Calculated properties

At the PBEsol level, the (210) surface of SrCaTl (space group Pnma) shows a surface energy of 0.6 J/m².
At the r2SCAN level, the hexagonal Sc3Tc(11-21) surface (space group P6_3/mmc) (remark: perhaps lowered by a distortion) shows a surface energy of 1.2 J/m².
At the r2SCAN level, the orthorhombic Zr4AlC2(023) surface (space group Cmcm) shows a surface energy of 1.9 J/m².
At the r2SCAN level, the orthorhombic Nb5In(131) surface (space group Cmmm) shows a surface energy of 2.1 J/m².